- TiN (No. 225), iron diffusing by the vacancy mechanism, at a Ti lattice site with a paired Ti vacancy, rich limits bounded by the pure elements or by spontaneously forming vacancies, no competing compounds included: DFT-r2SCAN (remark: this method missed its lab check; diffusion in real samples may be far faster) Ti-rich activation energy for diffusion via equilibrium vacancies 5.39 eV, N-rich activation energy for diffusion via equilibrium vacancies 3.18 eV
- amorphous In-Zn-O with In:Zn = 1:5, Zn atom (bonded to 5 O; to 4 O without the defect; 2.73 Å from the defect) at interstitial H (charge -1; as H on metal; nearest metals Zn at 1.7 Å, Zn at 1.9 Å, In at 2.5 Å, Zn at 2.6 Å and Zn at 2.7 Å): HSE06 on r2SCAN geometries (remark: such values missed their lab check; a learned potential made the glass; usually not the lowest form at this charge) zinc-67 quadrupolar coupling C_Q 24.4 MHz
- diamond-cubic Ge, substitutional sulfur, total magnetic moment 1 μB for q = +1 and 0 μB for q = 0: DFT-r2SCAN (remark: it has rearranged away from the named sites) configuration-coordinate difference ΔQ between the q = +1 and q = 0 equilibrium geometries 7.82 amu^½ Å, maximum atomic displacement between charge states +1 and 0 1.04 Å
- gas-phase negative ion formation via e⁻ + ScH3 → ScH2⁻ + H: CCSD(T)//ωB97X-D3(BJ) (remark: not checked against measurements) thermochemical reaction threshold ΔE(0 K) 2.26 eV
- Cu (No. 225), randomly placed Si atoms on Cu sites, 12.0 defects per 100 lattice sites: DFT-PBEsol density of states at the Fermi level 0.30 states/(eV atom)
- alpha-quartz SiO2 (P3221), Sc on Si's site, in its lowest form at each charge: DFT-HSE06 (remark: not checked against measurements) Ω_rel for q = -1 with E_F at the valence-band maximum 24.1 Å³, ΔV_rel (q = -1, E_F = E_C) 7.2 Å³, sensitivity of the defect formation energy to biaxial tensile strain in the (001) plane, charge state -1, electron chemical potential at the VBM -97 meV/%, rate of change of the formation energy with uniaxial-stress tensile strain along [100], q = -1, Fermi energy at the valence band edge, lowest value over orientations -71 meV/%, maximum strain derivative of the defect formation energy over orientations, uniaxial tension along [100], charge state -1, Fermi level at the VBM 3 meV/%
- gas-phase dissociation Ir(iPr-amd)⁻ (rearranged) → Ir + iPr-amd⁻, iPr-amd: N,N'-diisopropylacetamidinato: ωB97M-V//ωB97X-D3(BJ) (remark: not checked against measurements; includes a large, rough spin-orbit shift; a ground state's spin is unsure) fragmentation energy at 0 K 1.96 eV
- the reaction O2* → 2 O* on Rh(111) precovered with 9.9 O per nm², 1.01 nm² cell: harmonic transition-state theory on optB88-vdW//rev-vdW-DF2 (remark: the same calculation in rev-vdW-DF2 missed its lab check on clean surfaces' barriers; the layer rearranges into a higher form than its reference, and a lower one may exist; the search may have missed a lower arrangement of the layer) log10 of the forward rate constant in s⁻¹ at 200 °C 6.8, log10 of the forward rate constant in s⁻¹ at 300 °C 7.8, log10 of the forward rate constant in s⁻¹ at 400 °C 8.6, log₁₀(k_−1/s⁻¹), reverse step, per site with θ = 1 for each reacting adsorbate, T = 300 °C -1.7
- Ta3Ni2Si (Fd-3m), r2SCAN structure: HSE06 + Boltzmann transport with a constant relaxation time (remark: the same calculation in r2SCAN missed its lab check on Hall coefficients for a constant mean free path; the mean Hall coefficient's sign depends on the scattering that is assumed) ordinary low-field Hall coefficient R_H at 295 K (negative for electrons) 8.28 ×10⁻¹⁰ m³/C
- surface V vacancy on C40-VSi2(0001) with Si/V termination, ideal truncation of the bulk crystal: DFT-PBEsol (remark: the same calculation in r2SCAN missed its lab check on pure metals' adatoms; a lower path may exist; uses lower magnetic states in which it wasn't relaxed; this ideal face wouldn't be stable in equilibrium; the path runs obliquely to this direction) energy barrier to surface migration in the slower of two mutually perpendicular directions 2.62 eV, E_m (faster of two perpendicular surface axes) 2.62 eV
- gas-phase dissociation Zn(OH)(hfac)⁺ → Zn(hfac) + OH⁺, hfac: hexafluoroacetylacetonato: ωB97M-V//ωB97X-D3(BJ) (remark: not checked against measurements) fragmentation energy at 0 K 7.24 eV
- clean α-Al2O3(0001), F atom (bonded to C, and to Al of the surface) of intact adsorbed octafluorocyclobutane, at a coverage of 0.73/nm²: HSE06 ΔSCF on r2SCAN+rVV10 geometries (remark: not checked against measurements; less sure, as electrons probably drifted into a level that the hole pulls down) F 1s binding energy minus that of F bonded to C in gaseous C4F8 0.21 eV
- the reaction Zn(Me-amd)* → Zn* + Me-amd* on Ir(111), Me-amd: N,N'-dimethylacetamidinate: harmonic transition-state theory on r2SCAN+rVV10//rev-vdW-DF2 (remark: the same calculation in rev-vdW-DF2 missed its lab check on barriers; no saddle was found on the path) log10 of the forward rate constant in s⁻¹ at 200 °C 13.0, log10 of the forward rate constant in s⁻¹ at 300 °C 13.1, log10 of the forward rate constant in s⁻¹ at 400 °C 13.1, log₁₀(k_−1/s⁻¹), reverse step, per site with θ = 1 for each reacting adsorbate, T = 300 °C 10.2
- amorphous In-Ga-Zn-O (In:Ga:Zn = 2:1:1), Ga atom (bonded to 4 O; 2.64 Å from the defect) at interstitial H (charge -1; as a hydroxyl; nearest metals In at 2.6 Å, In at 2.6 Å, Ga at 2.6 Å, In at 3.0 Å and In at 3.1 Å): DFT-r2SCAN (remark: such values missed their lab check; a learned potential made the glass; it may ionize in a larger cell; metals trap two of the electrons, and in HSE06 such forms are almost never as stable as charge +1; includes a lasting rearrangement of the glass) nuclear quadrupole coupling constant C_Q of ⁷¹Ga -11.3 MHz, electric field gradient asymmetry parameter 0.82
- a-HfO2 slab with 6.7 surface OH per nm², reaction [C6H5N]H* + Hf(NMe2)4 → [C6H5N]Hf(NMe2)3* + HNMe2 (Hf(NMe2)4 = tetrakis(dimethylamido)hafnium) at a full inhibitor layer of aniline (bound by aniline + OH* → C6H6N* + H2O; 4.2 per nm²), cell footprint 1.19 nm²: rev-vdW-DF2//r2SCAN+rVV10 (remark: not checked against measurements; a higher saddle may lie on the way; an unconfirmed saddle; one patch of a glass that a learned potential made) saddle-point energy relative to the isolated reactants 1.18 eV, reaction barrier from the adsorbed state 1.81 eV
- dissociation of adsorbed CH3CH(CH3)NCHCNC(CH2)CH3 into adsorbed CH3CH(CH2)NCHCNC(CH2)CH3 and an adsorbed H atom on Ni-terminated δ-Ni2Si(100) (axes b < a < c): optB88-vdW//rev-vdW-DF2 (remark: not checked against measurements) reaction energy for separately adsorbed reactants and products 0.63 eV